First-principles data

AlC$_2$Zr (P4/mmm) was studied in WC, where its density of states within about 0.2 eV of the Fermi level equals 0.598 states/eV per atom and its mean Fermi velocity equals 4.504 10⁵ m/s.
Within GGA-PBE, a fcc Cu(110) slab (slab thickness = 10.1 Å) is found to have a density of states within about 0.2 eV of the Fermi level of 0.306 states/eV per atom.
Within DFT-LDA, 1T-Se$_2$Ti (P-3m1) is found to have a density of states within about 0.2 eV of the Fermi level of 0.339 states/eV per atom and a mean Fermi velocity of 4.475 10⁵ m/s.
Within GGA-PBE, a (001) film of LaC2 (about 13 Å thick, with Ge for the outermost C) is found to have a density of states within about 0.2 eV of the Fermi level of 0.377 states/eV per atom.
RuIr6 (C2/m) was studied in GGA-PBE, where its density of states within about 0.2 eV of the Fermi level equals 0.890 states/eV per atom.
a NbRu$_2$Ti(110) slab (P4/mmm) (slab thickness = 6.5 Å) was studied in DFT-LDA, where its density of states within about 0.2 eV of the Fermi level equals 0.781 states/eV per atom.
an AgAl$_3$(010) slab (R-3m) (slab thickness = 8.7 Å) was studied in r²SCAN, where its density of states within about 0.2 eV of the Fermi level equals 0.345 states/eV per atom.
Within GGA-PBE, a MoNiSi(110) slab (F-43m) (slab thickness = 4.0 Å) (remark: doubtful) is found to have a density of states within about 0.2 eV of the Fermi level of 0.736 states/eV per atom and a largest spin moment on one atom of 0.000 μB.
zinc-blende GaBi (F-43m) was studied in PBE+D3(BJ), where its density of states within about 0.2 eV of the Fermi level equals 0.102 states/eV per atom.
Within GGA-PBE, a slab model of the (111) surface of Au (thickness ~12 Å, Pd replacing the outermost Au atoms) (remark: doubtful) is found to have a density of states within about 0.2 eV of the Fermi level of 0.578 states/eV per atom.
Within SCC-DFTB (tight binding), a face-centered cubic Ag(111) slab (slab thickness = 7.2 Å) is found to have a density of states within about 0.2 eV of the Fermi level of 0.373 states/eV per atom.
a GeMoSi(100) slab (Pmn2$_1$) (slab thickness = 8.4 Å) was studied in DFT-LDA, where its density of states within about 0.2 eV of the Fermi level equals 0.345 states/eV per atom.
Within DFT-LDA, an AgCuZr$_4$(100) slab (C2/m) (slab thickness = 5.7 Å) is found to have a density of states within about 0.2 eV of the Fermi level of 1.945 states/eV per atom.
Within GGA-PBEsol, a (111) film of Sc3In (about 8 Å thick, with Al for the outermost In) is found to have a density of states within about 0.2 eV of the Fermi level of 1.541 states/eV per atom.
a cubic H$_2$Ti(110) slab (slab thickness = 13.9 Å) was studied in r2SCAN+rVV10, where its density of states within about 0.2 eV of the Fermi level equals 0.506 states/eV per atom.
The (11-20) surface of MoP (P-6m2) (9.7 Å film) was studied in GGA-PBEsol, where its density of states within about 0.2 eV of the Fermi level equals 0.901 states/eV per atom.